Computed values

1. intragranular diffusion of Ta in bulk Mo: PBEsol (remark: the same calculation in r2SCAN missed its lab check) energy of Ta in the substitutional position above its ground-state configuration there 0.00 eV, relative stability of the Ta_Mo–V_Mo pair (energy above the most stable Ta state there) 2.98 eV
2. Ta diffusion along the coincidence interface of Ru(0001) with N-terminated TiN(111), matched at 16:13 surface cells, rotated by 13.9°, TiN strained by 0.3% and 0.3%: r2SCAN (remark: this method missed its lab check; an idealized interface) energy of Ta in the substitutional position above its ground-state configuration there 0.00 eV, relative stability of the Ta_Ru–V_Ru pair (energy above the most stable Ta state there) 0.88 eV
3. Ta diffusion along the Σ5 (001) twist grain boundary in fcc Rh: RPBE (remark: the same calculation in r2SCAN missed its lab check) energy of Ta in the substitutional position above its ground-state configuration there 0.00 eV, relative stability of the Ta_Rh–V_Rh pair (energy above the most stable Ta state there) 1.16 eV, ΔE_int for Ta (interstitial or interstitialcy, relative to the most stable Ta state there) 1.52 eV